Calculations on an F atom (in ClF, which has no bond to the surface; bonded to Cl) of reacted ClF3 (split into ClF2 (with no bond to the surface) and F (on H)) on AlN(0001) with 75% NH2 and 25% NH3 on the top-layer Al sites (at a coverage of 1.00/nm²) with r2SCAN ΔSCF on r2SCAN+rVV10 geometries (remark: its lab check passed, but had no case like this; the slab has an unscreened polarization field; the slab's own field lowers the top's lines by roughly 0.55 eV against the substrate's; other products may be lower; less sure, as electrons probably drifted into a level that the hole pulls down) yield a core-level F 1s binding energy (from the vacuum level of the adsorbate-free surface, calibrated to one measured line) of 688.06 eV.

With PBEsol ΔSCF on r2SCAN+rVV10 geometries, we obtain for an F atom (in F5W; bonded to W; F-W 1.83 Å; one of 3 alike) of the adsorbed product of the step WF6 → WF5* + F* on bare GaN(10-10) (coverage 1.01 per nm²) (remark: its lab check passed, but had no case like this; the product may have lower forms; less sure, as electrons probably drifted into a level that the hole pulls down) a core-level F 1s binding energy (from the vacuum level of the adsorbate-free surface, calibrated to one measured line) of 690.47 eV.

Calculations on an F atom (in CHF2; bonded to C; accepting an H bond from N; one of 2 alike) of reacted CF2 (turned into CHF2 (with H from the slab, on N)) on silicon (100) surface (2×1) whose dimers each carry one hydrogen atom and one NH2 group, with all the groups on the same side of the row (at a coverage of 0.85/nm²) with HSE06 ΔSCF on r2SCAN+rVV10 geometries (remark: other products may be lower) yield a core-level F 1s binding energy (from the vacuum level of the adsorbate-free surface, calibrated to one measured line) of 691.03 eV.

Calculations on an F atom (bonded to Si of the surface; F-surface Si 1.57 Å) of reacted MoF6 (split into F3Mo (on N) and 3 × F (on Si)) on pristine (0001) facet of β-phase Si3N4 (at a coverage of 0.67/nm²) with HSE06 ΔSCF on r2SCAN+rVV10 geometries (remark: its lab check passed, but had no case like this; the surface is metastable, as it has a lower form; other products may be lower) yield a core-level F 1s binding energy (from the vacuum level of the adsorbate-free surface, calibrated to one measured line) of 691.58 eV.

With HSE06 ΔSCF on r2SCAN+rVV10 geometries, we obtain for an F atom (in C5HF6O2; bonded to C; one of 6 alike) of reacted hexafluoroacetylacetone (enol) (split into C5HF6O2 (on Hf) and H (on O)) on hydroxylated monoclinic HfO2(001), with 7.6 bridging OH per nm² (coverage 0.95 per nm²) (remark: its lab check passed, but had no case like this; other products may be lower) a core-level F 1s binding energy (from the vacuum level of the adsorbate-free surface, calibrated to one measured line) of 693.31 eV.

With r2SCAN ΔSCF on r2SCAN+rVV10 geometries, we obtain for an F atom (bonded to Al of the surface; one of 2 alike) of reacted NF3 (split into N (on Al) and 3 × F (on Al)) on adsorbate-free Al (111) facet (at a coverage of 0.91/nm²) (remark: its lab check passed, but had no case like this; other products may be lower) a core-level F 1s binding energy (from the Fermi level, calibrated to one measured line) of 684.33 eV.